Computed values

According to DFT (r2SCAN), rock-salt CoO (Fm-3m) has a magnetization M of 0.00 μB/atom.
At the DFT (r2SCAN) level, a (101)-oriented orthorhombic MnCoSi surface (Pnma, #62) (remark: on (101), nearest to Co) shows a H₂ dissociation barrier starting from the gas-phase molecule at the r2SCAN level of 0.1 eV and a r2SCAN saddle-point energy for H₂ dissociation of 0.10 eV.
At the DFT (r2SCAN) level, trigonal Bi₃AuSe₂ (P-3m1, #164) shows a ΔEf of -0.22 eV atom⁻¹.
At the the study of a defect in HSE06 (with r2SCAN's lattice and size correction) level, the point defect Br(Te) in cubic ZnBe₃Te₄ (P-43m, #215) shows a HSE06 acceptor ionisation energy of the defect, measured from the top of the valence band of 1.98 eV, a min(ET − EV, EC − ET) for the deepest defect level in HSE06 of 0.71 eV and an EC − ED for Br (HSE06) of 0.71 eV.
According to r2SCAN+D4, rhombohedral BiSc₂I₂ (R-3m, #166) has a G of 14 GPa and a Young modulus of 35 GPa.
According to DFT (r2SCAN), Hf4NbN5 (R-3m) has a density of 12.73 g cm⁻³, a cohesive energy per atom of 7.30 eV atom⁻¹ and a density of states at the Fermi level of 0.288 per eV per atom.
According to r2SCAN+rVV10, tetragonal AgCuCdSiTe₄ (I-4, #82) has a hydrogenic donor binding energy of 8.0 meV, an effective donor Bohr radius aD of 72.6 Å and a total (electronic + ionic) dielectric constant ε0 for screening of a point charge of 12.4.
At the DFT (r2SCAN) level, the (01-11) surface of Pr2O2S (P-3m1) (remark: 4f levels left out) shows an ionization potential (IP) of 5.19 eV.